First-principles data

At the rev-vdW-DF2//r²SCAN+rVV10 level, the reaction Si2H5* + H* → SiH2* + SiH4(g) (elimination from an adsorbed fragment; the group's SiH3 leaves with the other site's H) at neighbouring atoms of two dimers in one row (Si-Si2H5 and Si-H) on otherwise hydrogen-covered silicon (001)-(2×1) surface (surface cell area 2.36 nm²) (remark: not checked against measurements) shows an activation barrier of 2.48 eV and a reverse barrier (from the adsorbed products) of 1.57 eV. At the HSE06-D3(BJ)//r²SCAN+rVV10 level, the reaction O-H* + O-AlCl2* → (O)2AlCl* + HCl (later ligand exchange; following O-H* + AlCl3 → O-AlCl2* + HCl; the grafted Al is bonded to one O and one OH of the surface) on a-SiO$_{2}$ surface, OH coverage 4.1 nm⁻² (surface cell area 1.45 nm²) (remark: r2SCAN+rVV10 missed its lab check on barriers; one patch of a glass that a learned potential made) shows an activation barrier of 1.37 eV.